Computed values

compound; space group; system; theory; result
SnTi2Ra3O9; #164; -; HSE06 hybrid DFT; calculated band gap 3.98 eV
TaK2SbO6; #225; -; r2SCAN meta-GGA; energy of formation -2.34 eV/atom
Si13C14P; #146; compare: mixture; PBEsol against the same mixture relaxed again; energy in PBEsol above the mixture of its competing phases 27 meV per atom
CaLu2O4; Pnma; (001) surface; r2SCAN meta-GGA; surface energy 1.09 J/m2
V3Nb4; #191; -; DFT (PBEsol); net moment 0.00 μB/atom
Ti2N2F; #15; -; r2SCAN meta-GGA; energy of formation -2.13 eV/atom
AlGaSiO4; #161; -; r2SCAN meta-GGA; "shear modulus 26 GPa; Young's modulus 60 GPa"
CaGdTiTaO7; Imma; -; Meep, on r2SCAN with the gap of HSE06; "wire-grid extinction ratio at 193 nm 36.1 dB; wire-grid transmittance at 193 nm 28 %"